First-principles data

When an O atom (bonded to 1 In, 2 Ga and 1 Zn; 2.91 Å from the defect) at an O vacancy (charge 0; the missing O was bonded to 2 In, 1 Ga and 1 Zn; nearest metals Ga at 1.5 Å, Zn at 1.8 Å, In at 2.0 Å, In at 2.5 Å and Zn at 3.3 Å) in amorphous InGaZnO4 cooled from the melt at 3 K/ps is calculated with r²SCAN (remark: such values missed their lab check; a learned potential made the glass), the ¹⁷O quadrupolar coupling constant C_Q is 3.09 MHz and the quadrupolar asymmetry parameter η_Q is 0.30.